Calculated properties

HfTi3C2N2 (space group P4/mmm, #123), Mo dopant on a Ti site (next to 4 C and 2 N), substituted fraction x = 1/12 | SevenNet-l3i5 (machine-learned potential) | substitution energy E_sub: 2.32 eV
B-tantalum pentoxide, Au dopant on a Ta site, substituted fraction x = 1/12 | r²SCAN (remark: doubtful) | substitution energy E_sub: 12.48 eV
brookite titanium dioxide, (010) face, slab thickness = 13.8 Å | BLYP (remark: doubtful: it includes the strain energy of another functional's geometry) | E_surf: 0.86 J/m² [lab value: TiO2 (brookite, Pbca): mean surface energy 1 J/m² (calorimetry)]
Sc3CoAg2 (space group Cmmm, #65), neutral Ag monovacancy (next to 6 Ag and 8 Sc), 36-atom cell, μi = μi(pure element) | GGA-PBEsol | defect formation enthalpy ΔHf: 1.43 eV
Ga6PAs2Sb3 (space group Cm, #8), neutral Sb monovacancy (site 2 of 3), 36-atom cell, μi = μi(pure element) | GGA-PBEsol (remark: doubtful) | defect formation enthalpy ΔHf: 2.35 eV
NaRhSe2 (space group R-3m, #166), Ni dopant on a Rh site, substituted fraction x = 1/7 | HSE (remark: doubtful: it includes the strain energy of another functional's geometry) | substitution energy E_sub: 0.93 eV
B2 AgCd, (110) face, slab thickness = 14.1 Å | LDA (remark: doubtful) | electronic DOS in a window of about ±0.2 eV centered on the Fermi energy: 0.293 states/eV per atom
Mn2CuAs2O8 (space group P-1, #2), (001) face, slab thickness = 6.2 Å | HSE | conduction band minimum below the vacuum level: 4.65 eV
Rh5Pd (space group P4/mmm, #123), (110) face, slab thickness = 3.8 Å | HSE | electronic DOS in a window of about ±0.2 eV centered on the Fermi energy: 1.339 states/eV per atom
Mg2Ta2Ir3 (space group R-3m, #166) | rev-vdW-DF2 | electronic DOS in a window of about ±0.4 eV centered on the Fermi energy: 0.385 states/eV per atom
Zn2CdTe3 (space group Cmc21, #36), (100) face, slab thickness = 19.7 Å | r²SCAN | ionization potential (IP): 5.50 eV
HfZr2NbTe8 (space group P-1, #2), neutral Te monovacancy (site 2 of 4), 24-atom cell, μi = μi(pure element) | rVV10 | defect formation enthalpy ΔHf: 2.60 eV
CaMg8Pd4 (space group C2/m) | r²SCAN | electronic DOS in a window of about ±0.4 eV centered on the Fermi energy: 0.412 states/eV per atom
Hf2NbGa, (110)-oriented slab, ~7 Å thick | v2-sregTM | work function Φ: 4.51 eV
HfSiO4 (space group I41/amd), Rh substituting for Hf, 1 in 8 | DD-r2SCANH (remark: doubtful) | calculated largest spacing between adjacent energy levels near the Fermi level: 3.153 eV [lab value: undoped HfSiO4 (amorphous): band gap 6.0 eV]
C15 TaCo2, Pt dopant on a Ta site, substituted fraction x = 1/8 | r²SCAN | electronic DOS in a window of about ±0.4 eV centered on the Fermi energy: 1.081 states/eV per atom | spin polarization near the Fermi level: -14.86 % | total spin magnetic moment of the cell: 25.08 μB | highest spin moment of any atom: 1.662 μB